Within r2SCAN+rVV10, Na4ZrS4 (space group P42/nmc) is found to have a theoretical band gap of 3.20 eV.
trigonal Sn3Te2Se (space group P-3m1) was studied in GGA-PBEsol, where its B_0 equals 50 GPa.
Within r²SCAN, the (20-1) surface of Zr2FeSi2 (space group C2/m) (remark: on (20−1), with the saddle 0.51 eV below the gas) is found to have a ΔE‡_diss from H2O(g) (r²SCAN) of 0.00 eV.
Within r²SCAN, the (201) facet of tetragonal ScNd2Si2 (space group P4/mbm) is found to have an E_vac − E_F of 3.51 eV.
Within r²SCAN, tetragonal RhNiP (space group P4/nmm) is found to have a ρ of 9.00 g cm⁻³, a decomposition energy ΔE_d (compound minus competing phases) of -24 meV per atom, a cohesive energy of the solid of 5.20 eV atom⁻¹ and a total density of states (TDOS) at E_F of 0.12 per eV per atom.
Interstitial C in IrZn15 (space group P-6m2) was studied in r²SCAN (remark: sensitive to the k-mesh), where its binding energy for single-C insertion equals -3.07 eV.
Within r2SCAN+rVV10, orthorhombic Y7SbS5 (space group Cmcm) is found to have a ρ of 5.07 g cm⁻³, a decomposition energy ΔE_d (compound minus competing phases) of 5 meV per atom, a cohesive energy of the solid of 5.74 eV atom⁻¹ and a total density of states (TDOS) at E_F of 0.56 per eV per atom.
orthorhombic HoSeBr (space group Pmmn) was studied in HSE06+D3 (remark: 4f levels left out), where its theoretical smallest valence-to-conduction band separation at the same k-point equals 3.08 eV and its theoretical E_g (with SOC) equals 2.94 eV.